At the r2SCAN meta-GGA level, Y2OS2 (space group P2_1/c, #14) shows a calculated electronic band gap of 2.97 eV.